First-principles data

hydroxylated monoclinic ZrO2 (-111) surface with a bridging OH density of 4.5 nm⁻², reaction C4H12NOSi* + H2O → C4H13NOSi + OH* at a full inhibitor layer of bis(dimethylamino)dimethylsilane (bound by SiMe2(NMe2)2 + H* → SiC4H12N* + C2H7N; 2.3 per nm²), supercell area of 1.33 nm² by HSE06-D3(BJ)//r2SCAN+rVV10 (remark: r2SCAN+rVV10 missed its lab check on layers' densities and losses) -> adsorbed-product state energy with respect to the isolated reactants -0.15 eV, net reaction energy with reactants and products at infinite separation 1.41 eV, energy required to desorb the gaseous product 1.56 eV
sulfur substituted for silicon at the coincidence interface between silicon-terminated CoSi2(111) and beta-Si3N4(0001), one solute per 0.49 nm² of interface, lattice-matched at 4:1 surface cells with a 0° twist, mismatch strain of -1.2% and -1.2% taken up by Si3N4 by RPBE (remark: the same calculation in r2SCAN missed its lab check; an idealized interface, with no sites tried inside the Si3N4; the fracture surfaces are metastable) -> Rice-Wang ΔW_sep per solute, solute retained on the cleaved CoSi2 surface (< 0 embrittling) -1.79 eV